Within PBEsol, ordered Cd0.8Hg0.2S (#166) is found to have a formation energy per atom of -0.4 eV per atom. Within r²SCAN, CuNCO (#8) is found to have a volume per atom of 13 Å³ per atom. ScIr2Cd (Fm-3m) was studied in PET-OMat-S (machine-learned potential), where its bulk modulus B equals 159 GPa. Within LDA, V3SeS (Cmcm) (remark: doubtful) is found to have a density of states within about 0.2 eV of the Fermi energy of 0.660 states/eV per atom. Mg4Zn2S3Te3 (#156) (external pressure of 3 GPa) was studied in r²SCAN, where its electron effective mass m* equals 0.25 m_0. Within PBEsol, Hf3ScP4 (#156) is found to have a density of states within about 0.2 eV of the Fermi energy of 0.317 states/eV per atom. Within MACE-MPA-0 (machine-learned potential), Ti6CuGa2 (P-62m) is found to have a bulk modulus B of 111 GPa. Pt3Ni3Ge4 (#8) (external pressure of 2.5 GPa) was studied in MACE-MPA-0 (machine-learned potential), where its volume per atom equals 15 Å³ per atom. Ta5NbS8 (Pm) (at 4.5 GPa) was studied in r²SCAN, where its volume per atom equals 18 Å³ per atom. Within PET-OMAD-S (machine-learned potential), antipolar orthorhombic hafnium(IV) oxide (+2% uniaxial strain parallel to [100]) is found to have a ΔE vs. the undeformed cell of 4.343 meV per atom and a uniaxial stress σ (positive in tension) of 6.462 GPa. Within mTASK, C7H16F3NO3S (P-1) is found to have a calculated min. direct gap of 9.728 eV. Sr2MgS3 (P-3m1) was studied in PBEsol, where its electron effective mass m* equals 0.41 m_0. Within CHGNet 0.3.0+D3(BJ) (machine-learned potential), MgTa2O6 (C2/m) is found to have a polycrystalline shear modulus in the Voigt-Reuss-Hill approximation of 37.66 GPa, an E_Hill of 101.8 GPa, an isotropic Poisson ratio (VRH) of 0.352, a longitudinal wave speed cL in a polycrystal of 4.805 km s⁻¹, a polycrystalline shear wave velocity of 2.298 km s⁻¹ and a θD^el of 331.7 K. Cs2KInF6 (#225) (in the unit cell of Cs2KNiF6) was studied in HSE06, where its calculated electronic band gap equals 8.2 eV. CdLaCuAsP (#8) was studied in PBEsol, where its mass per unit volume equals 6.542 g/cc, its mean distance to the closest neighbouring atom equals 2.590 angstrom, its unit-cell parameter a equals 7.263 angstrom, its b-axis lattice constant equals 12.58 angstrom and its lattice angle β of the conventional cell equals 90.58 deg. Within r²SCAN, U2Fe3Al (P63/mmc) (remark: doubtful) is found to have a polycrystalline shear wave velocity of 1.591 km s⁻¹ and a θD^el of 214.2 K.